PBEsol predicts that CaLaCeZn (I4/mmm) has an elastic constant C<sub>13</sub> of 19.12 GPa, an elastic constant C<sub>33</sub> of 24.47 GPa, an elastic constant C<sub>44</sub> of 26.77 GPa, a maximum atom-resolved spin moment of 0.790 μ_B, a ν<sub>VRH</sub> of 0.263 and a longitudinal sound velocity v<sub>l</sub> (polycrystalline) of 2.944 km s⁻¹.